Calculated properties

Within transition-state theory on optB88-vdW//r²SCAN+rVV10 (no better than guessing on published processes), the initial uptake of MoCl5 after the inhibitor trichloro(propyl)silane (100 Pa; a full layer wherever it stays) on bare Mo(110) versus amorphous SiO2 with 4.1 OH per nm² (precursor at 10 Pa) (remark: r2SCAN+rVV10 missed its lab check on sticking probabilities; first steps on ideal surfaces, not a film's selectivity; one patch of a glass that a learned potential made; the slab has a lower form; this approach missed its lab check on selectivity; uptake on Mo(110) is rough; uptake on SiO2 may be too low) is found to have a lg of the substrate-to-substrate uptake rate ratio, Mo(110) divided by SiO2, T = 400 °C of -2.5.